Computed values

## originally adsorbate-free (001) facet of anatase TiO2 after an uptake of 5.5 HF per nm², 1.28 nm² slab cell
r2SCAN+rVV10 results
remark: a rebuilt layer, which a real surface needn't reach; from a provisional projection; the starting surface has a lower form
mean H-O ICOHP for added hydrogen bonded to 1 O: -9.17 eV
ICOBI-derived mean bond order of H–O bonds formed by added H having 1 O in the first coordination shell: 0.74